DFT results

orthorhombic Pb3O5Te in Cmc21
functional: PBE
formation enthalpy: -1.06 eV per atom

tetragonal Al2ZnIr in P42/mnm
functional: r2SCAN
formation enthalpy: -0.61 eV per atom

tetragonal MnCoK2O4 in P4mm
functional: r2SCAN
formation enthalpy: -1.63 eV per atom

Na2Ta4W5H11 in I4mm
functional: r2SCAN
formation enthalpy: -0.06 eV per atom